Calculated properties

clean Si(111)-2×2 with adatoms, band of the Si-H stretch of SiH bonded to four Si (one mode per cell) at the reacting site after the step SiH3CH3(g) → SiH2CH3* + H* (at an adatom and the nearest rest atom (bare Si and bare Si)), 1.5 nm² cell; PBEsol (remark: not checked against measurements; the product may have lower forms; rough, from few k-points); per-cell infrared absorption intensity summed over x and y in the surface plane 2.1 km/mol